Al<sub>3</sub>P<sub>2</sub>As (space group I-4m2, tetragonal) | SCAN (remark: doubtful: it includes the strain energy of another functional's geometry) | formation energy: -0.7 eV/atom
Mo<sub>4</sub>PdSi<sub>5</sub> (space group P4/mmm, tetragonal) | DFT (LDA) (remark: doubtful: it includes the strain energy of another functional's geometry) | formation energy: -0.2 eV/atom